DFT results

Calculations on the reaction HfCp(NMe2)3 → C11H22HfN3* + H* (by C-H scission; HfCp(NMe2)3 = (cyclopentadienyl)tris(dimethylamido)hafnium) at a full inhibitor layer of pyridine (bound by pyridine → pyridine*; 2.5 per nm²) on Ru (0001), bare (1.57 nm² cell) with r2SCAN+rVV10 (remark: an unconfirmed saddle) yield a r‡(C–H) for the reacting atoms of 2.09 angstrom, a r‡(H–Ru) for the reacting atoms of 1.71 angstrom and a r‡(C–Ru) for the reacting atoms of 3.79 angstrom.